Simulation summary

| formula | case | theory | ionization energy [eV] |
|---|---|---|---|
| β-Si$_{3}$N$_{4}$ | (0001) face, 7.3 Å thick film | DFT (PBEsol) | 5.6 |